When the (001) monoclinic Co1 Pd2 surface (space group C2/m, #12) (5.9 Å thick film) is calculated with HSE03, the theoretical band gap is 0.00 eV.

We ran PET-OMat-S (machine-learned potential) on orthorhombic Mg1 O3 V1 (space group Cmcm, #63) and found that its incompressibility is 108 GPa.

When monoclinic In1 Sb3 Se6 (space group P2$_{1}$/m, #11) is calculated with HSEsol, the theoretical E$_{g}$ (direct) is 0.907 eV.

When Ba3SiI2 (space group Fddd) is calculated with HSE06, the theoretical band gap is 0.66 eV.